Calculations on CeMgN2 in R-3m, rhombohedral with Slack's formula on r2SCAN's elastic constants yield a κ_lat at room temperature from Slack's equation of 11.5 W/mK.
Calculations on Ba2SrWO6 in C2/m, monoclinic with Slack's formula on r2SCAN's elastic constants yield a κ_lat at room temperature from Slack's equation of 2.3 W/mK.
Calculations on InMo3Te3 in P63/m, hexagonal with Slack's formula on r2SCAN+rVV10's elastic constants (remark: metallic, and in good metals electrons carry most of the heat; the lattice part leaves out scattering by electrons, so may be too high) yield a κ_lat at room temperature from Slack's equation of 2.0 W/mK.
With Slack's formula on r2SCAN+rVV10's elastic constants, we obtain for Sr2Hf3O8 in C2/m, monoclinic a κ_lat at room temperature from Slack's equation of 3.8 W/mK.
With Slack's formula on r2SCAN+rVV10's elastic constants, we obtain for In6Se7 in P21/m, monoclinic a κ_lat at room temperature from Slack's equation of 1.1 W/mK.
With Slack's formula on r2SCAN's elastic constants, we obtain for Sr7MgRu8F48 in P1, triclinic a κ_lat at room temperature from Slack's equation of 0.5 W/mK.
With Slack's formula on r2SCAN+rVV10's elastic constants, we obtain for K2NiF4-type Ba2ZrO4 a κ_lat at room temperature from Slack's equation of 10.5 W/mK.
Calculations on LiCuVO4 in Imma, orthorhombic with Slack's formula on r2SCAN's elastic constants yield a κ_lat at room temperature from Slack's equation of 5.2 W/mK.
Calculations on Pb2O3 in P21/c, monoclinic with Slack's formula on r2SCAN+rVV10's elastic constants yield a κ_lat at room temperature from Slack's equation of 1.8 W/mK.
With Slack's formula on r2SCAN's elastic constants, we obtain for Ag16ZnBe7Ge8S32 in I-4 a κ_lat at room temperature from Slack's equation of 0.4 W/mK.
With Slack's formula on r2SCAN's elastic constants, we obtain for Zn3WN4 in Pmn21, orthorhombic a κ_lat at room temperature from Slack's equation of 4.5 W/mK.
Calculations on CaZrV2O8 in I-4, tetragonal with Slack's formula on r2SCAN's elastic constants yield a κ_lat at room temperature from Slack's equation of 5.8 W/mK.
Calculations on BiAsTeSe2 in R3m, rhombohedral with Slack's formula on r2SCAN+rVV10's elastic constants yield a κ_lat at room temperature from Slack's equation of 4.1 W/mK.
Calculations on KScO2 in R-3m, rhombohedral with Slack's formula on r2SCAN+rVV10's elastic constants yield a κ_lat at room temperature from Slack's equation of 33.3 W/mK.
With Slack's formula on r2SCAN+U's elastic constants, we obtain for Ba16LaMn7O32 in C2/m, monoclinic a κ_lat at room temperature from Slack's equation of 2.0 W/mK.